Calculated properties

Compound & Space group & Case & expt. & Functional & Remark & Result \\
\hline
NaK$_2$Rb$_2$F$_5$ & C2/m & - & - & r2SCAN meta-GGA & - & static dielectric constant κ 7.6 \\
CsBeAs & P4/nmm & - & - & r2SCAN meta-GGA & - & softest optical mode frequency at q = 0 (negative if unstable) 55.01 cm⁻¹ \\
TiHfAu & P4/nmm & - & - & HSE06 hybrid DFT & - & cell volume per atom 18.9 Å³/atom \\
MgCd$_2$Ir$_9$ & Imm2 & - & - & DFT (PBEsol) & - & computed band-gap energy 0.00 eV \\
CaMgHgF$_6$ & Imm2 & - & - & SevenNet-l3i5 (machine-learned potential) & without LO-TO splitting & highest-frequency Γ mode without LO–TO splitting 396 cm⁻¹ \\
WNbS$_2$Se$_2$ & P3m1 & - & - & rVV10 & - & formation energy per atom -0.81 eV atom⁻¹ \\
TaMoW3 & I4mm & - & - & DFT (PBEsol) & - & near-Fermi-level density of states (DOS, window half-width ≈ 0.2 eV) 0.338 states/eV per atom; shear modulus (VRH average) 138.1 GPa; E$_{VRH}$ 357.6 GPa; elastic constant C$_{11}$ 504.7 GPa; elastic constant C$_{12}$ 185.0 GPa; elastic constant C$_{13}$ 186.1 GPa \\
PbBiF5 & C2/c & - & - & SevenNet-0 (machine-learned potential) & - & cell volume per atom 21.6 Å³/atom \\
Mg$_2$Zn$_3$STe$_4$ & R3m & - & - & HSE06 hybrid DFT & - & computed minimum direct band gap 2.127 eV \\
rhombohedral lanthanum iron oxide & - & +1.2% (0001) biaxial strain & unstrained LaFeO3 (orthorhombic perovskite, Pbnm, Pnma): density 6.705 g/cm³ (powder, XRD Rietveld refinement) & r2SCAN meta-GGA & - & unit cell dimension a 5.679 Å; unit-cell edge length c 13.33 Å; density ρ 6.497 g/cm^3; nearest-neighbor distance averaged over all atoms 2.103 Å; smallest first-neighbour distance of iron 2.026 Å; largest Fe–ligand distance in the first coordination shell 2.026 Å \\
Na3In3Se4S2 & C2/m & - & - & r2SCAN meta-GGA & - & mean nearest-neighbour (NN) distance of selenium for a coordination number of 6 2.882 Å; mean nearest-neighbour (NN) distance of sulfur for a coordination number of 6 2.821 Å \\
ScCo$_3$B$_2$ & P6/mmm & under uniaxial strain of +3% in the [11$\bar{2}$0] direction, other dimensions fixed & - & DFT-LDA & - & near-Fermi-level density of states (DOS, window half-width ≈ 0.2 eV) 0.503 states/eV per atom; total energy per atom referenced to zero strain 11.32 meV atom⁻¹; σ$_{uniaxial}$ (tensile > 0) 12.09 GPa \\